DFT results

SevenNet-l3i5 (machine-learned potential) predicts that orthorhombic NbW3 in Cmmm, orthorhombic has a formation energy per atom of -0.05 eV per atom.
SevenNet-l3i5 (machine-learned potential) predicts that SrNdZnTaO6 in F-43m (remark: not the ground state) has a formation energy per atom of -2.67 eV per atom.
r²SCAN+rVV10 predicts that orthorhombic MgPbSn in Fmmm, orthorhombic (remark: doubtful: it includes the strain energy of another functional's geometry) has a formation energy per atom of 0.00 eV per atom.
DFT-PBEsol predicts that monoclinic FeNiP2Br2 in Pm, monoclinic has a formation energy per atom of -0.28 eV per atom.
PET-OMat-S (machine-learned potential) gives hexagonal Sc2CuSiN4 in P-6m2, hexagonal a formation energy per atom of -0.75 eV per atom.
revTPSS predicts that Sc3AlN in Pm-3m (remark: doubtful: it includes the strain energy of another functional's geometry) has a formation energy per atom of -1.10 eV per atom.
DFT-PBE gives trigonal Pb3Hg3Sb2WO14 in P321, trigonal a formation energy per atom of -1.09 eV per atom.
DFT (LDA) gives VNbS4 in Cmmm (remark: doubtful: it includes the strain energy of another functional's geometry) a formation energy per atom of -1.07 eV per atom.
DFT-PBEsol gives tetragonal Li4WO4 in I4/m, tetragonal a formation energy per atom of -1.97 eV per atom.
DFT-PBE gives rhombohedral SmYCo17 in R3m, rhombohedral a formation energy per atom of -0.09 eV per atom.
Measurements on WO3 (monoclinic, P21/c) find a formation enthalpy of -842.7 kJ/mol (298 K). DFT (r2SCAN) gives tetragonal WO3 in P4/ncc, tetragonal a formation energy per atom of -2.31 eV per atom.
DFT (r2SCAN) gives trigonal LiCaGaAs2 in P3m1, trigonal a formation energy per atom of -0.91 eV per atom.